Calculations on monoclinic Nb₄W₃ (C2/m) with PBEsol+DMFT yield a maximum long-time d-shell magnetic moment in the paramagnetic phase of 0.058 Bohr magnetons, a maximum equal-time d-shell moment of 1.713 Bohr magnetons and a quasiparticle mass enhancement factor m*/m_b of 1.049.